DFT results

With DFT (PBEsol), we obtain for In2Al3As3Sb2 in R3m a volume of 27 Å³/atom.

Calculations on Sr2PtO4 in Cmmm (in the Ca2PtO4 lattice) with DFT (r2SCAN) yield a static dielectric constant of 11.

Calculations on ScNbS4 in P2/c with DFT (PBEsol) yield a mean electron effective mass of 1.06 m_e.

With DFT (PBEsol), we obtain for LaNbS4 in I4_1/a (remark: doubtful) a mean electron effective mass of 1.43 m_e.